Computed values

compound, space group, system, functional, remark, result
"Si(nPr)Cl3 adsorbed on Co(0001), with a full layer of H in fcc hollows", -, molecularly adsorbed at 1.19 per nm², r²SCAN+rVV10, not checked against measurements, "adsorption energy, defined as E(adsorbate/surface) − E(surface) − E(free adsorbate) -0.61 eV"
Ni(CH₃N(CH₃)CHCH(CH₃)O)(dmap) + H₂ product channel of the gas-phase Ni(dmap)2 + H reaction, -, dmap: 1-dimethylamino-2-propoxide, ωB97X-V, spin-contaminated, net atomic charge of Ni in the first product by Hirshfeld partitioning 0.25 e
TS of the ligand exchange GaF₃(g) + AlH₃(g) → GaHF₂(g) + AlH₂F(g), -, step 2 of the 2-step singlet mechanism, ωB97X-D3(BJ), -, modulus of the imaginary frequency ω‡ 100 cm⁻¹; total Hirshfeld charge of the reactant 1 fragment -0.29 e
zinc oxide, -, "Sc_Zn, 1×10²⁰ cm⁻³ of defects in the +1 charge state, neglecting phonon-carrier scattering", PBEsol (partly with r²SCAN force constants) + T-matrix and Boltzmann transport, the same calculation in r2SCAN missed its lab check on dopants that give free carriers; the defect's scattering is probably a little low, in-plane (⊥ c) lattice thermal conductivity at room temperature 40.4 W m⁻¹ K⁻¹; κL ∥ c at room temperature 41.0 W m⁻¹ K⁻¹
adsorbate-free CoSi₂(111) cut to expose an intact Si-Co-Si sandwich layer, -, "surface Co atom (bonded to 7 Si, and to O of the adsorbate; 0.7 Å below the adsorbate-free surface's top heavy atom) beside intact adsorbed HCHO, 0.91 nm⁻² coverage", RPBE ΔSCF on r²SCAN+rVV10 geometries, "its lab check passed, but had no case like this; its calibration, in a metal, may not carry over", Co 2p3/2 core-level binding energy relative to EF (calibrated against one experimental peak) 778.21 eV
β-Si₃N₄(0001) surface with 6.0 NH₂ and 6.0 NH groups per nm², -, "C atom (in C6H18HfN3; bonded to 3 H and C; one of 2 alike) of the adsorbed product of the step N-Hf(NEtMe)3* + NH3 → N-Hf(NH2)(NEtMe)2* + HNEtMe (earlier: Hf(NEtMe)4 binds at N-H and loses NEtMe as HNEtMe), 0.67 nm⁻² coverage", r²SCAN on r²SCAN+rVV10 geometries, the product may have lower forms, ground-state Bader charge of C 0.04 e; Bader charge of C with the core hole (hole charge included) -1.09 e; adsorbate's uptake of Bader electrons in response to core ionisation (overstates the charge transfer) 0.09
a 4-atom Ag cluster on monolayer h-BN, -, unreacted with the surface, rev-vdW-DF2, the same calculation in r2SCAN+rVV10 missed its lab check, energy of the heaped or upright form less the flat-lying form -0.15 eV
gas-phase fragmentation of the CF₃COF⁻ anion to CF₃⁻ and neutral FCO, -, parent molecule: trifluoroacetyl fluoride, ωB97M-V//ωB97X-D3(BJ), not checked against measurements, energy change on dissociation at 0 K 2.58 eV
activated complex in the gas-phase protolytic reaction between Pt(CH₂CHCH₂)₂ and HCOOH that yields Pt(CH₂CHCH₂)(HCOO) and CH₃CHCH₂, -, S = 0 pathway, ωB97X-D3(BJ), -, modulus of the imaginary frequency ω‡ 1208 cm⁻¹; total Hirshfeld charge of the reactant 1 fragment 0.09 e
CH₂CHCH₂* dissociation to CH₂CCH₂* + H* at the (211) surface of iridium, -, -, r²SCAN+rVV10//rev-vdW-DF2, not checked against measurements, reaction energy for separately adsorbed reactants and products 0.11 eV
"atomic Cl adsorbed on Si(110), with one H on each top Si atom", -, coverage 0.80 per nm², r²SCAN+rVV10, a bond of the surface opens, "adsorbate net charge from Bader analysis -0.78 e; adsorption-induced change in vacuum level, ΔE_vac 0.35 eV; absolute net spin population of the adsorbate from Hirshfeld analysis 0.02 Bohr magnetons"
uncovered (111) face of copper, -, "C atom (bonded to 3 H and O; one of 4 alike) of intact adsorbed Hf(OMe)4, 1.14 nm⁻² coverage", r²SCAN+rVV10, -, d_min(C–H) 1.09 Å; longest C-H bond distance 1.10 Å; internuclear distance of the carbon-oxygen bond 1.40 Å; height above the topmost non-hydrogen atom of the adsorbate-free surface 3.6 Å
HfO₂/nitrided SiO₂ bilayer on a (001)-oriented silicon substrate, -, O atom (bonded to 2 Si at 1.61 to 1.64 Å with an angle of 129°; 3.1 Å into the amorphous SiO2 from the Si/SiO2 interface at the channel's lower face) in a stack, DFT-HSE06, one small model of the interface, IAO atomic charge of oxygen in the electronic ground state -0.91 e
single ruthenium adatom on Ru(0001) under a 1.5% biaxial tensile strain, -, -, DFT-PBEsol, the same calculation in r2SCAN+rVV10 missed its lab check on metal adatoms, adatom binding energy relative to the free atom (negative = bound) -6.397 eV
H_i point defect near the interface of a-HfO₂ on a-InGa₃Zn₂O₈, -, "1.9 Å deep in the amorphous InGa₃Zn₂O₈ measured from interface #2, number of bonds: 1 to O for charge +1 e, 1 to In for charge -1 e", TASK, one site in one model; one charge is only metastable; the glass itself may hold the carrier; includes a wider rearrangement of the stack; the same calculation in HSE06 missed its lab check, "ε(+1/-1) − E_VBM, a-InGa₃Zn₂O₈ 3.06 eV"
gas-phase dissociative ionization e⁻ + HfMe → Hf⁺ + CH3 + 2 e⁻, -, -, PBE0-D3(BJ)//ωB97X-D3(BJ), not checked against measurements; an atom's spin-orbit lowering may be too small, thermodynamic threshold energy at 0 K 9.53 eV
Al3Sc, Pm-3m, "free-standing 0.71 nm thick (111) film, 3 atomic layers, with 3.5 F atoms/nm² adsorbed in an ordered layer on the top face, 300 K, current along [10-1]", PBEsol on rescaled r²SCAN geometries, not checked against measurements, conductance per unit width in the ballistic limit 2.50 G₀/nm; ballistic conductance per unit cross-sectional area 0.274 ×10¹⁵ S/m²; Sharvin conductance per unit area relative to the bulk value 0.476; ratio of electrical conductivity to that of the bulk for a common constant relaxation time 0.262; ballistic conductance relative to the clean film along the same crystal direction 0.825
"SiH4 adsorbed on hydroxylated monoclinic HfO2(001), with 7.6 bridging OH per nm²", -, "coverage 0.95 per nm², intact", r²SCAN+rVV10, not checked against measurements, "adsorption energy, defined as E(adsorbate/surface) − E(surface) − E(free adsorbate) -0.34 eV"
amorphous In-Ga-Zn oxide (In:Ga:Zn = 1:3:2), -, "Ga atom (bonded to 4 O; 3.74 Å from the defect) at an O vacancy holding one H (charge -1; as H on metal; the missing O was bonded to 1 In, 1 Ga and 2 Zn; nearest metals Zn at 1.4 Å, Ga at 1.6 Å, Zn at 2.3 Å, In at 2.4 Å and Ga at 3.4 Å)", DFT-r2SCAN, "such values missed their lab check; a learned potential made the glass; it may ionize in a larger cell; metals trap two of the electrons, and in HSE06 such forms are almost never as stable as charge +1", C_Q(⁷¹Ga) -10.8 MHz; electric-field-gradient (EFG) asymmetry η 0.84
gas-phase dissociative electron attachment e⁻ + ZrCl(NMe2)2 → ZrCl(NMe2)⁻ + NMe2, -, -, PBE0-D3(BJ)//ωB97X-D3(BJ), not checked against measurements, thermodynamic threshold energy at 0 K 3.20 eV
Mo3Al, Pm-3n, "interstitial F, most stable site, F next to 1 Al and 3 Mo", DFT-r2SCAN, -, QTAIM atomic charge q(F) -0.92 e; F Bader volume 7.8 Å³
H₂O* + I* -> HI* + OH* step on the Al-terminated Al₃Ti(110) slab, -, -, harmonic transition-state theory on r²SCAN+rVV10//rev-vdW-DF2, the same calculation in rev-vdW-DF2 missed its lab check on barriers; a lower minimum lies just before the saddle, "log10(kf/s⁻¹) at 200 °C, per site at unit coverages 5.5; log10(kf/s⁻¹) at 300 °C, per site at unit coverages 6.6; log10(kf/s⁻¹) at 400 °C, per site at unit coverages 7.4"
AsGeSe, "Pnna, No. 52", Pᵢ, r²SCAN+rVV10 with HSE06 band edges, a lower state may be missing; a further charge may be stable, lowest stable defect charge state -1 e
a-In–Ga–Zn–O with cation ratio In:Ga:Zn = 1:2:1, -, metal atom (of those within 4 Å) whose 1s level changes most at interstitial H (charge +1), LAK ΔSCF on r²SCAN geometries, "not checked against measurements; a learned potential made the glass; without the cell's charged background, about 0.2 eV higher per unit of positive charge; some sites include a lasting rearrangement of the glass", "mean Zn 2p core-level binding-energy shift over 5 Zn sites (relative to the Zn mean in the defect-free film) 0.30 eV; min. ΔBE(Zn 2p) (5 Zn sites, vs. mean Zn BE of the defect-free film) 0.17 eV; Zn 2p core-level shift (CLS) from the mean Zn 2p BE of the defect-free film, maximum across the 5 sites that are Zn 0.41 eV"